| formula | case | theory | remark | zinc-67 quadrupolar coupling C_Q [MHz] |
|---|---|---|---|---|
| InGaZnO₄ in the amorphous state | Zn atom (bonded to 5 O; to 4 O without the defect; 3.76 Å from the defect) at an O vacancy holding one H (charge +1; as H on metal; the missing O was bonded to 1 In, 1 Ga and 1 Zn; nearest metals In at 1.9 Å, Ga at 2.3 Å, Zn at 2.4 Å, In at 2.8 Å and In at 3.4 Å) | LAK on r²SCAN geometries | such values missed their lab check; a learned potential made the glass | 37.1 |